Q: What does HSE (33% exact exchange) defect energies in mass action give for Li-doped SnS (10^19.1 cm⁻³) grown at 400 °C with an anion share of 1?
A: The log₁₀ of the free-hole density nh in cm⁻³ is 19.12, the common logarithm of the compensating charge per cubic centimetre is 13.44 and the μ − μ_sat is -0.165 eV.

Q: What does VASP (PBEsol) give for GaAs, doped with 10^20.3 cm⁻³ Be and 10^18.2 cm⁻³ Te, grown at 600 °C with anion share 0.55 and 10^0 bar of hydrogen?
A: The log₁₀ of the free-hole density nh in cm⁻³ is 20.30, the log₁₀(solubility/cm⁻³) is 20.54 and the μ − μ_sat is -0.130 eV.

Q: What does VASP (PBEsol with hybrid band edges) give for SiC (polytype 4H, dopant Al, dopant concentration 10^20.25/cm³, growth temp. 2100 °C, anion share 1)?
A: The log₁₀ of the free-hole density nh in cm⁻³ is 17.87, the EA − EV is 0.354 eV, the common logarithm of the compensating charge per cubic centimetre is 18.05 and the μ − μ_sat is 0.00998 eV.

Task: estimate the VASP (PBEsol with hybrid band edges) result for (Zn, Te)-codoped GaSb (10^19.65 and 10^17.55 cm⁻³, respectively) grown at 600 °C with anion share 1 under a hydrogen partial pressure of 10^−1 bar and post-annealed at 400 °C.
Answer: log₁₀ of the free-hole density nh in cm⁻³ 19.65, common logarithm of the compensating charge per cubic centimetre 17.35, log₁₀(solubility/cm⁻³) 20.42 and μ − μ_sat -0.307 eV

Q: What does our DFT code (r²SCAN) give for Si, doped with 10^20 cm⁻³ B, grown at 900 °C with 10^−2.5 bar of hydrogen, annealed at 400 °C?
A: The log₁₀ of the free-hole density nh in cm⁻³ is 20.00 and the μ − μ_sat is 0.159 eV.

Q: What does VASP (PBEsol with hybrid band edges) give for indium-doped silicon grown at 1200 °C with a dopant concentration of 10^19.45 cm⁻³?
A: The log₁₀ of the free-hole density nh in cm⁻³ is 18.82, the common logarithm of the compensating charge per cubic centimetre is 14.34 and the log₁₀(solubility/cm⁻³) is 17.68.

Q: What does our DFT code (r²SCAN) give for Li-doped MgTe (10^17.62 cm⁻³) grown at 1000 °C with an anion share of 0.95?
A: The log₁₀ of the free-hole density nh in cm⁻³ is 17.04, the log₁₀(solubility/cm⁻³) is 21.20 and the μ − μ_sat is -1.05 eV.

Task: estimate the DFT code (r²SCAN) result for the 4H polytype of SiC containing 10^20.7 Al atoms/cm³ and 10^19.8 Ge atoms/cm³ as dopants after growth at 2200 °C with anion share 1.
Answer: log₁₀ of the free-hole density nh in cm⁻³ 20.70, EA − EV 0.160 eV, log₁₀(solubility/cm⁻³) 20.65 and μ − μ_sat 0.0480 eV